Ge (Fd-3m), bismuth replacing germanium at the intrinsic stacking fault on the (111) plane, defect charge 0, associated charge carrier included, high-doping limit by r2SCAN (VASP) => relaxation volume (far from the fault) 23.1 Å³
(0001) surface of GaN with hydrogen coverage outside the reaction site and a single scandium atom in the nearest like top-layer position not bonded to that site, reaction NH2* + H* → NH3(g) (recombinative desorption) at two neighbouring top atoms (Ga-NH2 and Ga-H), 0.75 ML H coverage, 1.05 nm² surface cell by r2SCAN+rVV10 (remark: the surface rearranged as it relaxed) => Bader charge of the reacting H atom at the transition state 0.14 e, Bader charge of the reacting N atom at the transition state -1.20 e
gaseous TiCl2(OH)2, name: dichlorodihydroxotitanium by ωB97X-D3(BJ) => Ti-Cl distance (center to ligand) 2.197 Å, Ti-O distance (center to ligand) 1.768 Å, Cl-Ti-Cl angle 109 degrees, smallest Cl-Ti-O angle 109 degrees, largest Cl-Ti-O angle 110 degrees, O-Ti-O angle 109 degrees
a-InGaZnO4 (cooling rate 3 K/ps), Ga atom (bonded to 4 O; 3.42 Å from the defect) at an O vacancy holding one H (charge +1; as H on metal; the missing O was bonded to 2 In, 1 Ga and 1 Zn; nearest metals In at 2.1 Å, Zn at 2.2 Å, Ga at 2.2 Å, In at 2.8 Å and Ga at 3.3 Å) by HSE06 on r2SCAN geometries (remark: such values missed their lab check; a learned potential made the glass; includes a lasting rearrangement of the glass) => quadrupole coupling C_Q of ⁷¹Ga 12.3 MHz
gaseous RuF(CO)2, name: dicarbonylfluororuthenium by ωB97M-V without VV10//ωB97X-D3(BJ) (remark: not checked against measurements) => mean static electronic polarizability 9.25 Å³
the reaction SiCl2SiCl3* → SiCl3* + SiCl2* on Si-terminated C49-TiSi2(021) (axes a < c < b) by harmonic transition-state theory on RPBE//rev-vdW-DF2 => log10 of the forward rate constant in s⁻¹ (200 °C) 4.8, log10 of the forward rate constant in s⁻¹ (300 °C) 6.2, log10 of the forward rate constant in s⁻¹ (400 °C) 7.2, log10 of the backward rate constant in s⁻¹ (300 °C, per site at unit coverages) 1.8
sinoite (N2OSi2), V_O–V_O complex, charge -1, spin 1/2, about Cs symmetry, nucleus: Si with 3 N at 1.76 to 1.80 Å and 1 Si at 2.44 Å, 2.85 Å from the atom with the most spin, mean of 2 alike by PBEsol on HSE06 geometries (remark: the isotropic part lacks core polarization) => isotropic ²⁹Si hyperfine coupling a -17.2 MHz, axial ²⁹Si hyperfine coupling b (A∥ = a + 2b) -8.06 MHz
N vacancy with added 2 F near the interface of Al2O3 on GaN(0001), 1.5 Å deep in GaN, interface 1, Ga-face (0001) GaN/Al2O3 by HISS (remark: one site in one model; the defect moves or rebonds away from this site; includes a wider rearrangement of the stack; not checked against measurements) => passivation reaction energy (negative if exothermic) exchanging atoms with F2 molecules (Fermi level at mid-gap of GaN) -7.31 eV, passivation reaction energy (negative if exothermic) from 2 HF, releasing H2 (Fermi level at mid-gap of GaN) -1.23 eV